First-principles data

Calculations on the band of the Si-O stretch of OH bonded to Hf and Si (one mode per cell) at the reacting site before the step O-H* + (O)2HfCl2* → (O)3HfCl* + HCl (earlier: HfCl4 binds at O-H and loses Cl as HCl, then the grafted group loses Cl as HCl to another O-H) on amorphous SiO2 with 4.1 OH/nm² (1.5 nm² cell) with r2SCAN+rVV10 (remark: not checked against measurements; one small patch, and a learned potential made the glass) yield an I_IR per cell (E ⊥ surface) of 41 km/mol. With DFT (PBEsol), we obtain for the band of the scissor of SiH2 bonded to Cl and Ge (one mode per cell) at the reacting site after the step SiH2Cl2(g) → SiH2Cl* + Cl* (at the two atoms of one dimer (bare Si and bare Ge)) on Si(001)-(2×1):H surface (termination intact outside the sites involved) (2.4 nm² cell) (remark: not checked against measurements; the product may have lower forms) an I_IR per cell (E ⊥ surface) of 0.7 km/mol. Calculations on the band of the antisymmetric Si-N stretch of N bonded to Hf and two Si (one mode per cell) at the reacting site after the step N-H* + N-Hf(NH2)3* → (N)2Hf(NH2)2* + NH3 (earlier: HfCl4 binds at N-H and loses Cl as HCl, then NH3 replaces the grafted group's Cl with NH2, releasing HCl (three times)) on β-Si3N4(0001) surface terminated with 6.0 NH2 and 6.0 NH per nm² (1.5 nm² cell) with DFT (PBEsol) (remark: not checked against measurements; the product may have lower forms; rough, from few k-points) yield a sum of the two in-plane components of the infrared intensity per cell of 740 km/mol.